First-principles data

At the HISS level, AgCu2AsS4 (I-42m, no. 121) shows a conduction-band effective mass of 0.24 m_0.
According to mBJ, BeZn3S4 (I-42m, no. 121) has a conduction-band effective mass of 0.30 m_0.
According to PBEsol, CdZn3SeTeS2 (Amm2, no. 38) has a conduction-band effective mass of 0.11 m_0.
At the LDA level, Rb3AuSeS (R3c, no. 161) shows a conduction-band effective mass of 0.40 m_0.
At the vdW-DF3-opt1 level, AlB2N2P (I-4m2) shows a conduction-band effective mass of 0.35 m_0.
According to PBEsol, Be2CdZnO4 (P3m1, no. 156) has a conduction-band effective mass of 0.28 m_0.
At the WC level, InAlBP3 (Cm, no. 8) shows a conduction-band effective mass of 0.34 m_0.
At the r2SCAN level, CsKAg2O4 (C2, no. 5) (remark: doubtful) shows a conduction-band effective mass of 1.85 m_0.